DFT results

crystal  space group  system  theory  result
monoclinic Sm2Fe17C2  #12  -  DFT-PBE  a 9.632 Å; b lattice parameter 8.683 Å; cell length c 6.483 Å; β (conventional cell) 98.50 degrees
ZnGaAlO4  Imma  +1.5% biaxial strain in the (100) plane  DFT-r2SCAN  a 5.708 Å; b lattice parameter 5.933 Å; cell length c 8.356 Å; calculated density 5.307 g/cm^3; mean nearest-neighbour distance 1.946 Å; shortest O nearest-neighbour distance 1.929 Å
orthorhombic CaMn2As2O10  #70  -  PBE+U  a 7.473 Å; b lattice parameter 11.72 Å; cell length c 16.95 Å
orthorhombic CaZn2NSb  #47  at 3 GPa  DFT-PBEsol  a 3.255 Å; b lattice parameter 4.885 Å; cell length c 5.278 Å; calculated density 6.067 g/cm^3; mean nearest-neighbour distance 2.302 Å; shortest Ca nearest-neighbour distance 2.442 Å
orthorhombic MgCdHF3  #63  at 9 GPa  DFT-PBEsol  a 6.762 Å; b lattice parameter 6.203 Å; cell length c 6.461 Å; calculated density 4.773 g/cm^3; mean nearest-neighbour distance 1.849 Å; shortest H nearest-neighbour distance 1.722 Å
hexagonal FeCo9  #187  +4.5% uniaxial strain along [1-100]  DFT-PBE  a 2.564 Å; cell length c 20.13 Å; calculated density 8.776 g/cm^3; mean nearest-neighbour distance 2.446 Å; shortest Co nearest-neighbour distance 2.446 Å; longest Co–neighbour distance in the first coordination sphere 2.573 Å
tetragonal Ni3Al2  #123  -  DFT-PBEsol  a 2.879 Å; cell length c 13.80 Å; calculated density 6.678 g/cm^3; mean nearest-neighbour distance 2.451 Å; shortest Al nearest-neighbour distance 2.422 Å; longest Al–neighbour distance in the first coordination sphere 2.879 Å
trigonal InGa5As6  #156  -2% uniaxial strain along [0001]  DFT-PBEsol  a 4.050 Å; cell length c 19.64 Å; calculated density 5.433 g/cm^3; mean nearest-neighbour distance 2.445 Å; shortest As nearest-neighbour distance 2.420 Å; longest As–neighbour distance in the first coordination sphere 2.599 Å
hexagonal ordered Ta0.5Nb0.5C  #174  -  DFT-PBE  a 5.309 Å; cell length c 6.030 Å; calculated density 10.08 g/cm^3; mean nearest-neighbour distance 2.167 Å; shortest C nearest-neighbour distance 2.145 Å; longest C–neighbour distance in the first coordination sphere 2.223 Å
In4PSb3  Pmm2  -  DFT-PBEsol  a 4.493 Å; b lattice parameter 9.004 Å; cell length c 6.349 Å; calculated density 5.531 g/cm^3; mean nearest-neighbour distance 2.690 Å
orthorhombic ordered MoS1.5Se0.5  #25  +2.4% biaxial strain in the (010) plane  PBE+D3(BJ)  a 3.256 Å; b lattice parameter 12.17 Å; cell length c 5.636 Å; calculated density 5.460 g/cm^3; mean nearest-neighbour distance 2.435 Å; shortest Mo nearest-neighbour distance 2.404 Å
ordered W0.5Mo0.5S2  -  two-dimensional structure, +0.75% uniaxial strain along a shortest lattice vector  DFT-PBE  a 3.210 Å; b lattice parameter 5.509 Å; mean nearest-neighbour distance 2.414 Å; height difference Δz between the highest and lowest atoms 3.127 Å; shortest Mo nearest-neighbour distance 2.418 Å; longest Mo–neighbour distance in the first coordination sphere 2.419 Å